Computed values

When the splitting of adsorbed CH₂CH into adsorbed CH₂C and one hydrogen adatom on the silicon-terminated (210) face of TiSi (axis lengths b < c < a) is calculated with r²SCAN+rVV10//rev-vdW-DF2 (remark: not checked against measurements), the reaction energy (each species adsorbed separately) is 0.34 eV. When SiGe (F-43m) with In on 1.56% of the Si sites (3.7×10²⁰ cm⁻³) (ordered alloy, periodic array of neutral dopants, at the undoped r2SCAN lattice, no spin-orbit coupling) is calculated with LAK on r²SCAN geometries (remark: not checked against measurements), the energy of the conduction valley at L relative to the band edge (undoped host) is 0.451 eV and the change on doping in the energy of the conduction valley at L relative to the band edge is -0.004 eV. We ran r²SCAN on hcp-Ru STGB (11-23)[1-100] with H solute (A = 0.83 nm² per solute) (remark: only its sign was checked against measurements; the host has moments that may be an artifact) and found that its Rice-Wang change in the work of separation per solute atom (negative if embrittling) (solute left where the cleavage finds it) is -0.78 eV and its change in the work of separation per area (solute left where the cleavage finds it) is -0.15 J/m². We ran transition-state theory on optB88-vdW//r²SCAN+rVV10 on the reaction SiMe3(NHSiMe3) → SiMe3* + NHSiMe3* (SiMe3(NHSiMe3) = hexamethyldisilazane) on a-HfO₂ with an OH site density of 6.7 sites/nm² (1.19 nm² supercell, gas pressure 10 Pa) (remark: r2SCAN+rVV10 missed its lab check on sticking probabilities; a product has no bond to the surface, and might desorb; one patch of a glass that a learned potential made; the product can fall back, so it assumes a further step that takes 1 s; with estimated vibrations) and found that its log10 of the net rate per site in s⁻¹, ignoring competing reactions (150 °C) is -5.9, its log10 of the net rate per site in s⁻¹, ignoring competing reactions (250 °C) is -7.5, its log10 of the net rate per site in s⁻¹, ignoring competing reactions (350 °C) is -9.0 and its log10 of the net rate per site in s⁻¹, ignoring competing reactions (450 °C) is -10.0.